Simulation summary

According to r2SCAN+rVV10 with HSE06 band edges, the Y₃Al₅O₁₂(110) (Ia3̄d)/Bi₂O₂Se(103) (I4/mmm) heterojunction has a valence offset (film less substrate) of -1.93 eV and a conduction offset (film less substrate) of 3.37 eV.

At the r2SCAN+rVV10 level, a SnS₂/MgAl₂S₄ van der Waals heterostructure shows a binding energy of 12.2 meV/Å², a spacing of 3.49 Å and an interface dipole of 0.0503 eV.